First-principles data

[r2SCAN on HSE06 geometries] corundum (Al2O3), pair made of Hf on the Al site and an Al monovacancy (HfAl–VAl), charge +1, spin 3/2, about C1 symmetry, nucleus: Al with 6 O at 1.83 to 1.96 Å, 3.71 Å from the atom with the most spin (remark: the ground state is unsure; the isotropic part lacks core polarization): ²⁷Al Fermi contact coupling A_iso = -11.7 MHz, ²⁷Al anisotropic hyperfine constant b (A∥ = a + 2b) = -0.36 MHz
[PBEsol ΔSCF on r2SCAN+rVV10 geometries] bare NiSi(010), in the setting Pnma, whose b is the shortest axis, C atom (bonded to O and Ni, and to Si of the surface) of intact adsorbed Ni(CO)4, coverage 0.89 per nm² (remark: its lab check passed, but had no case like this; the thin slab distorts; the surface is metastable, as it has a lower form; partly dissociated, with a bond stretched by over 18%; at best metastable, as a reacted form is lower): C 1s BE (vs. EF, one-point calibration to experiment) = 285.69 eV
[r2SCAN+rVV10] extra H atom at an interstitial site inside free-standing monolayer GaSe (remark: not checked against measurements): binding energy of the free neutral atom to the sheet (positive if bound) = 0.77 eV
[r2SCAN+rVV10] pristine Cu(111), N atom (bonded to 2 C and Ti; N-C 1.45 Å, N-Ti 1.94 Å) of intact adsorbed Ti(NMe2)4, coverage = 0.67/nm2: vertical distance above the highest heavy atom of the adsorbate-free surface = 4.8 Å
[r2SCAN ΔSCF on r2SCAN+rVV10 geometries] hydroxylated m-HfO2(-111) slab with 2.3 singly coordinated and 2.3 bridge-bonded OH groups per nm² of surface, O atom (in MoO2; bonded to Mo) of the adsorbed product of the step O-H* + O-MoO2Cl* → (O)2MoO2* + HCl (earlier: MoO2Cl2 binds at O-H and loses Cl as HCl), coverage = 0.76/nm2 (remark: its lab check passed, but had no case like this; the product may have lower forms): EB(O 1s) (adsorbate-free surface E_vac = 0, calibrated to one experimental line) = 535.30 eV, O 1s binding energy shift relative to the substrate peak = 0.10 eV, initial-state term of ΔEB(O 1s) relative to the substrate line = 0.23 eV, final-state (screening) contribution to the O 1s binding energy shift from the substrate line = -0.13 eV
[HSE06 on r2SCAN geometries] gallium zinc oxide (amorphous, 2 Ga per 1 Zn), Ga atom (bonded to 4 O; 3.19 Å from the defect) at an O vacancy (charge +2; the missing O was bonded to 3 Ga; nearest metals Ga at 1.9 Å, Ga at 1.9 Å, Ga at 2.1 Å, Ga at 3.2 Å and Zn at 3.5 Å) (remark: such values missed their lab check; a learned potential made the glass; includes a lasting rearrangement of the glass): C_Q (e²qQ/h) of ⁷¹Ga = 20.0 MHz
[LAK on r2SCAN geometries] gallium zinc oxide (amorphous, 5 Ga per 1 Zn), O atom (neighbours Ga at 1.86 Å (which has 3 O), Ga at 1.88 Å (5 O), Ga at 1.96 Å (5 O); 3.44 Å from the defect) at an O vacancy holding one H (charge 0; as H on metal; the missing O was bonded to 3 Ga and 1 Zn; nearest metals Ga at 1.6 Å, Ga at 1.9 Å, Ga at 2.0 Å, Zn at 2.6 Å and Ga at 3.5 Å) (remark: not checked against measurements; a learned potential made the glass; this form is never the stable one in HSE06): ¹⁷O isotropic hyperfine coupling constant = -68.6 MHz, ¹⁷O hyperfine principal value (smallest in magnitude) = -59.2 MHz, ¹⁷O hyperfine principal value (intermediate in magnitude) = -59.7 MHz, ¹⁷O hyperfine coupling Azz (largest-magnitude principal value) = -86.8 MHz
[PBE0-D3(BJ) on r2SCAN+rVV10 geometries] amorphous HfAl2O5, reaction Hf-O + NH3 → Hf-NH2 + H-O of one molecule with one Hf-O bond, at one 2.07 Å bond picked as typical, with the attacked Hf bonded to 7 O, and the leaving O to 1 Al and 2 Hf at angles of 109° and 114° to the bond (remark: a learned potential made the glass): calculated supercell bandgap at the Γ point prior to insertion of the molecule = 6.57 eV
[r2SCAN with a full core hole] amorphous In-Zn oxide (In:Zn = 2:1), O atom (neighbours Zn at 2.18 Å (which has 4 O), In at 2.21 Å (6 O), In at 2.23 Å (5 O), In at 2.28 Å (6 O)), defect-free, quenched sample 5, 1 eV broadening, energy scale calibrated to ZnO's measured peak (remark: not checked against measurements; a learned potential made the glass): O K-edge σ_abs at peak 1 of 3 = 1.04 Mb, absolute height of the 2nd of 3 peaks in the oxygen K-edge absorption spectrum = 0.64 Mb, O K-edge XANES peak cross-section (peak 3 of 3) = 0.41 Mb
[r2SCAN+rVV10] InGaZnO4 (amorphous, surface OH: 6.9 nm⁻²), band of the bend of OH bonded to In and Zr (the 2nd highest in wavenumber of 3 such; one mode per cell) at the reacting site after the step O-ZrCl3* + H2O → O-ZrCl2(OH)* + HCl (earlier: ZrCl4 binds at O-H and loses Cl as HCl), 1.2 nm² supercell (remark: such values missed their lab check in r2SCAN+rVV10; one small patch, and a learned potential made the glass; other bonds also changed, which the equation doesn't show; the product may have lower forms): harmonic frequency = 888 cm⁻¹, ω_harm (D in place of H) = 645 cm⁻¹
[HSE06 (relaxed in HSE06)] H interstitial in 1:2:4 (Ga:Sn:Zn) amorphous Ga-Sn-Zn oxide, avg. over sites (remark: a learned potential made the glass; not checked against measurements): minimum one-hop energy barrier, proton to another O atom, q = +1 = 0.74 eV, minimum one-step diffusion barrier for H hopping between metal neighbors in the -1 charge state = 0.83 eV
[RPBE//rev-vdW-DF2] loss of one O atom from adsorbed HCHO to the Rh(111) surface, leaving CH2* and O*, at a CO precoverage of 9.9 per nm², 1.01 nm² surface supercell (remark: not checked against measurements): reaction energy with each species adsorbed separately = 0.55 eV
[harmonic transition-state theory on RPBE//rev-vdW-DF2] *IrH(CO)4 → *Ir(CO)4 + *H on Ir(111) predosed with oxygen to 7.8 atoms nm⁻², 1.03 nm² surface supercell (remark: the layer rearranges into a higher form than its reference, and a lower one may exist; may be too fast, as any rise to the separated fragments isn't counted): log10 of the reactive uptake coefficient at 300 °C, excluding site blocking by the layer = -13.7
[optB88-vdW//rev-vdW-DF2] reaction Ru(C6H6)(tmm)* → Ru(CH2C(CH)CH2)(C6H6)* + H* on Ru(0001) precovered with 7.5 CO per nm², 1.59 nm² cell, tmm: trimethylenemethane (remark: the same calculation in rev-vdW-DF2 missed its lab check on clean surfaces' barriers): activation barrier relative to the adsorbed reactant = 0.42 eV, transition-state energy relative to that on the clean surface, both referenced to the gas phase = -0.29 eV
[r2SCAN molecular dynamics] β-Si3N4(0001) with 6.0 NH2 and 6.0 NH per nm², after adding 2.7 HCl per nm², one impact of a neutral 25 eV Ar atom, incident along the normal, aimed at a point 0.1 Å from the highest Si atom, on a line that passes 1.66 Å from H 4.3 Å above the top and 1.73 Å from N 3.3 Å above the top, slab at 0 K (remark: the total energy wasn't well conserved; one trajectory, not a mean): largest recoil energy imparted to any one silicon atom of the target = 1.45 eV, largest recoil energy imparted to any one nitrogen atom of the target = 5.32 eV, largest recoil energy imparted to any one hydrogen atom of the target = 1.22 eV, largest recoil energy imparted to any one chlorine atom of the target = 1.76 eV
[DD-PBE0 on HSE06 geometries] anatase TiO2 (space group I41/amd), vanadium (V, which isn't a vacancy) on Ti's site, charge +2, spin 1/2, about C1 symmetry, nucleus: Ti with 6 O at 1.84 to 2.07 Å, 2.07 Å from the atom with the most spin (remark: a lower, rearranged state exists): local spin population from Voronoi analysis = -0.024 electrons
[DD-PBE0 + transition-state theory with r2SCAN prefactors] O vacancy binding two H atoms in amorphous In-Ga-Zn-O (In:Ga:Zn = 3:1:2), avg. over sites (remark: a learned potential made the glass; not checked against measurements; in r2SCAN it would probably ionise first at some sites; a larger cell would probably lower r2SCAN's barrier at some sites): log10(Γ/s⁻¹) of the minimum-barrier 2 H(metal) → H(metal) + hydroxyl transition, q = 0, T = 100 °C = -2.2, log10(Γ/s⁻¹) of the minimum-barrier 2 H(metal) → H(metal) + hydroxyl transition, q = 0, T = 250 °C = 2.1
[ωB97X-V] gas-phase protonolysis TS for ReCl5 + HI → ReCl4I + HCl, along the triplet reaction path: Re···Cl separation in the bond undergoing cleavage = 2.47 Å, Re-Cl Mayer bond order (breaking bond) = 0.65, H···I separation in the bond undergoing cleavage = 1.83 Å, H-I Mayer bond order (breaking bond) = 0.56, forming Re–I bond length = 2.94 Å, Mayer bond order of the incipient Re···I bond = 0.60
[HSE06] wurtzite GaN (space group P6_3mc, no. 186), pair made of Mn on the Ga site and Sn on the Ga site (MnGa–SnGa), charge 0, spin 5/2, about C1 symmetry, nucleus: Ga with 4 N at 1.90 to 1.98 Å, 3.23 Å from the atom with the most spin, the lower in isotropic coupling's size of 2 such (remark: the isotropic part lacks core polarization): ⁶⁹Ga A-tensor eigenvalue of least magnitude = 7.87 MHz, middle principal value of A(⁶⁹Ga) by magnitude = 8.55 MHz, gallium-69 hyperfine parameter along the principal axis of strongest coupling = 10.2 MHz
[LAK on r2SCAN geometries] amorphous indium gallium zinc oxide with an atomic ratio of In:Ga:Zn = 3:2:1, O atom (bonded to 2 In and 1 Ga at 1.84 to 2.20 Å), pristine, quenched model 3 (remark: such values missed their lab check; a learned potential made the glass): oxygen-17 quadrupolar coupling C_Q = 5.37 MHz
[r2SCAN] zinc-blende GaP (space group F-43m, no. 216), pair made of Cd on the Ga site and a P monovacancy (CdGa–VP), charge state -2 (remark: such values missed their lab check, which had only other elements; one k-point can split like atoms by about 0.3 eV): Ga 2p initial-state CLS (binding-energy scale, perfect-crystal reference) of one atom at a distance of 2.3 Å from the defect centre = -0.90 eV, initial-state Ga 2p core-level shift (CLS) in binding energy vs. pristine bulk, mean over 2 atoms 2.5 Å from the defect centre = -0.09 eV, P 2p initial-state CLS (binding-energy scale, perfect-crystal reference) of one atom at a distance of 3.1 Å from the defect centre = -0.87 eV, initial-state P 2p core-level shift (CLS) in binding energy vs. pristine bulk, mean over 2 atoms 3.2 Å from the defect centre = -0.97 eV, initial-state P 2p core-level shift (CLS) in binding energy vs. pristine bulk, mean over 2 atoms 3.7 Å from the defect centre = -0.43 eV, initial-state P 2p core-level shift (CLS) in binding energy vs. pristine bulk, mean over 2 atoms 3.9 Å from the defect centre = -0.76 eV
[r2SCAN+rVV10//rev-vdW-DF2] (CH3)2NNH2 adsorbed on Mo(110) in the presence of 1.7 preadsorbed ethylbenzene molecules per nm², 1.75 nm² cell, PhEt: ethylbenzene (remark: the same calculation in rev-vdW-DF2 missed its lab check on clean surfaces; the search may have missed a lower arrangement of the layer): binding energy to the surface (negative if bound) = -1.43 eV
[r2SCAN+rVV10] NH2 adsorbed on α-cristobalite SiO2(101) with 4.9 Cl per nm², coverage 0.61 per nm², intact (remark: at best metastable, as a reacted form is lower in r2SCAN+rVV10): slab deformation energy = 1.13 eV, E(adsorbate in adsorbed geometry) − E(relaxed free adsorbate) = 0.06 eV, interaction energy of adsorbate and substrate frozen in their adsorbed geometries = -1.54 eV, nonlocal dispersion contribution to the adsorption energy = -0.13 eV, ZPE change on adsorption = 0.17 eV, harmonic wavenumber of the highest-frequency adsorbate mode = 3579 cm⁻¹
[r2SCAN+rVV10] Cd1 Mg3 Te4 (space group P-43m, no. 215), Ag on the Mg site (AgMg), chemically ordered alloy (remark: the spin is unsure): no. of unpaired e⁻ (charge 0) = 1, no. of unpaired e⁻ (charge -1) = 0.0